DFT results

compound	symmetry	functional	shear modulus G [GPa]	modulus of elasticity in tension [GPa]	Poisson's ratio σ	ρ [g/cm3]	bulk modulus (K) [GPa]	universal elastic anisotropy index
Ta2FePdSn2	I-42d	r²SCAN	77.0	201	0.30	11.3	171	0.01